Computed values

Within ωB97X-D3(BJ), gaseous BCl3(thf) (name: trichloro(tetrahydrofuran)boron) is found to have a Hirshfeld charge on B of 0.10 e, a lowest Cl Hirshfeld atomic charge of -0.17 e, a highest q_Hirshfeld among the Cl atoms of -0.15 e and a Hirshfeld charge on the tetrahydrofuran ligand of 0.39 e.
Within ωB97X-D3(BJ), gaseous BMe(OH)2 (name: dihydroxy(methyl)borane) is found to have a Hirshfeld charge on B of 0.26 e, a net Hirshfeld charge on the Me ligand of -0.07 e, a lowest Hirshfeld charge on a single hydroxo ligand of -0.10 e and a maximum OH ligand charge (Hirshfeld) of -0.09 e.
gaseous BFCl2⁻ (doublet, anion of: dichlorofluoroborane) was studied in ωB97X-D3(BJ), where its Hirshfeld charge on B equals -0.11 e, its Hirshfeld charge on F equals -0.25 e, its q_Hirshfeld per Cl atom equals -0.32 e, its Hirshfeld spin population on the B atom equals 0.70, its Hirshfeld spin population on the F atom equals 0.08 and its Hirshfeld spin population on each Cl atom equals 0.11.
Within ωB97X-D3(BJ), gaseous BH3(AsH3)⁺ (doublet, cation of: (arsine)trihydridoboron) is found to have a Hirshfeld charge on B of 0.08 e, a lowest partial atomic charge (Hirshfeld) on a lone hydrogen attached to the central boron of -0.01 e, a highest Hirshfeld atomic charge of a terminal hydrogen bound to the central boron of 0.12 e, a Hirshfeld charge on the arsine ligand of 0.69 e, a Hirshfeld spin population on the B atom of 0.52 and a lowest Hirshfeld atomic spin population of any monatomic H ligand on the central B of 0.02.
gaseous BCl(OtBu)⁺ (singlet, cation of: (tert-butoxo)chloroboron) was studied in ωB97X-D3(BJ), where its Hirshfeld charge on B equals 0.46 e, its Hirshfeld charge on Cl equals 0.18 e and its total Hirshfeld charge of the OC(CH₃)₃ fragment equals 0.36 e.
gaseous BFBr (name: bromofluoroboron) was studied in ωB97X-D3(BJ), where its Hirshfeld charge on B equals 0.16 e, its Hirshfeld charge on F equals -0.12 e, its Hirshfeld charge on Br equals -0.04 e, its Hirshfeld spin population on the B atom equals 0.75, its Hirshfeld spin population on the F atom equals 0.08 and its Hirshfeld spin population on the Br atom equals 0.17.
gaseous BCl2Br⁻ (doublet, anion of: bromodichloroborane) was studied in ωB97X-D3(BJ), where its Hirshfeld charge on B equals -0.15 e, its q_Hirshfeld per Cl atom equals -0.27 e, its Hirshfeld charge on Br equals -0.30 e, its Hirshfeld spin population on the B atom equals 0.67, its Hirshfeld spin population on each Cl atom equals 0.11 and its Hirshfeld spin population on the Br atom equals 0.12.
gaseous BN⁺ (quartet, cation of: boron mononitride) was studied in ωB97X-D3(BJ), where its Hirshfeld charge on B equals 0.79 e, its Hirshfeld charge on N equals 0.21 e, its Hirshfeld spin population on the B atom equals 1.26 and its Hirshfeld spin population on the N atom equals 1.74.
gaseous B(vinyl)Cl2 (name: dichloro(vinyl)borane) was studied in ωB97X-D3(BJ), where its Hirshfeld charge on B equals 0.17 e, its Hirshfeld charge on the vinyl group equals -0.04 e and its q_Hirshfeld per Cl atom equals -0.07 e.
Within ωB97X-D3(BJ), gaseous B(SH)2⁻ (singlet, anion of: bis(sulfanyl)boron) is found to have a Hirshfeld charge on B of -0.41 e and a Hirshfeld charge q(SH) of each sulfanyl ligand of -0.29 e.
Within ωB97X-D3(BJ), gaseous BMe(OH)⁻ (singlet, anion of: hydroxo(methyl)boron) is found to have a Hirshfeld charge on B of -0.46 e, a net Hirshfeld charge on the Me ligand of -0.30 e and an OH group charge (Hirshfeld) of -0.24 e.
Within ωB97X-D3(BJ), gaseous BF3(py)⁻ (doublet, anion of: trifluoro(pyridine)boron) is found to have a Hirshfeld charge on B of 0.22 e, a q_Hirshfeld per F atom of -0.26 e, a Hirshfeld charge on the pyridine ligand of -0.44 e, a Hirshfeld spin population on the B atom of 0.02, a Hirshfeld spin population on each F atom of 0.00 and a Hirshfeld spin population on the pyridine ligand of 0.97.
gaseous BH(PH3)⁻ (doublet, anion of: hydrido(phosphine)boron) was studied in ωB97X-D3(BJ), where its Hirshfeld charge on B equals -0.62 e, its Hirshfeld charge on the terminal H atom bonded to the central B equals -0.14 e, its phosphine Hirshfeld charge equals -0.24 e, its Hirshfeld spin population on the B atom equals 0.57, its spin population (Hirshfeld) of the terminal hydrogen attached to the central boron equals 0.04 and its Hirshfeld ρ_spin(PH₃) equals 0.38.
gaseous BCl2(PH3)⁻ (singlet, anion of: dichloro(phosphine)boron) was studied in ωB97X-D3(BJ), where its Hirshfeld charge on B equals -0.03 e, its q_Hirshfeld per Cl atom equals -0.20 e and its phosphine Hirshfeld charge equals -0.57 e.
Within ωB97X-D3(BJ), gaseous BCl2(OSiH3)⁺ (doublet, cation of: dichloro(siloxy)borane) is found to have a Hirshfeld charge on B of 0.29 e, a lowest Cl Hirshfeld atomic charge of 0.07 e, a highest q_Hirshfeld among the Cl atoms of 0.22 e, a Hirshfeld charge on the siloxo ligand of 0.41 e, a Hirshfeld spin population on the B atom of 0.01 and a lowest Hirshfeld spin population among the chlorine atoms of 0.01.
Within ωB97X-D3(BJ), gaseous B(OH) (name: hydroxoboron) is found to have a Hirshfeld charge on B of 0.00 e and an OH group charge (Hirshfeld) of 0.00 e.
Within ωB97X-D3(BJ), gaseous BHF (name: fluorohydridoboron) is found to have a Hirshfeld charge on B of 0.17 e, a Hirshfeld charge on H of -0.04 e, a Hirshfeld charge on F of -0.13 e, a Hirshfeld spin population on the B atom of 0.80, a Hirshfeld spin population on the H atom of 0.10 and a Hirshfeld spin population on the F atom of 0.09.
gaseous BH2(SMe) (name: (methanethiolato)borane) was studied in ωB97X-D3(BJ), where its Hirshfeld charge on B equals 0.07 e, its Hirshfeld charge on each terminal H atom bonded to the central B equals -0.05 e and its Hirshfeld charge on the methanethiolato ligand equals 0.03 e.
Within ωB97X-D3(BJ), gaseous BMeBr2 (name: dibromo(methyl)borane) is found to have a Hirshfeld charge on B of 0.14 e, a net Hirshfeld charge on the Me ligand of -0.03 e and a q_Hirshfeld per Br atom of -0.05 e.
Within ωB97X-D3(BJ), gaseous BCl(PH3) (name: chloro(phosphine)boron) (remark: a ground state's spin is unsure; the neutral has a lower form) is found to have a Hirshfeld charge on B of -0.01 e, a Hirshfeld charge on Cl of -0.01 e and a phosphine Hirshfeld charge of 0.02 e.
gaseous B(OiPr)3⁺ (doublet, rearranged, cation of: triisopropoxyborane) was studied in ωB97X-D3(BJ), where its Hirshfeld charge on B equals 0.34 e and its Hirshfeld spin population on the B atom equals 0.02.
Within ωB97X-D3(BJ), gaseous BH3(NCMe) (name: (acetonitrile)trihydridoboron) is found to have a Hirshfeld charge on B of -0.07 e, a Hirshfeld charge on each terminal H atom bonded to the central B of -0.09 e and a Hirshfeld charge on the acetonitrile ligand of 0.33 e.
gaseous B(SMe)3 (name: tris(methanethiolato)borane) was studied in ωB97X-D3(BJ), where its Hirshfeld charge on B equals 0.01 e and its Hirshfeld charge on each methanethiolato ligand equals 0.00 e.
gaseous BMe(OiPr) (name: isopropoxo(methyl)boron) was studied in ωB97X-D3(BJ), where its Hirshfeld charge on B equals 0.10 e, its net Hirshfeld charge on the Me ligand equals -0.06 e, its Hirshfeld charge on the isopropoxide ligand equals -0.05 e, its Hirshfeld spin population on the B atom equals 0.73, its Hirshfeld spin on the Me ligand equals 0.12 and its Hirshfeld spin on the isopropoxo ligand equals 0.14.